compound	space group	system	functional	remark	density of states within about 0.2 eV of the Fermi energy [states/eV per atom]
(100)-oriented Ga2Ni5Sb surface	I4/mmm, tetragonal	7.5 Å thick film	DFT (LDA)	doubtful: the average over energy may be far from the value at the Fermi level itself, and can even change the other way	0.643
LaAg2Zn	-	(11-20) film, about 11 Å thick (on the ordered crystal's own axes), with Au for the outermost Ag	DFT-HSE06	-	0.596
(001)-oriented Mo2V6Nb surface	C2/m, monoclinic	8.7 Å thick film	DFT-HSE06	-	0.943
(100)-oriented CrB-type scandium monosilicide surface	-	5.9 Å thick film	DFT-PBEsol	-	1.166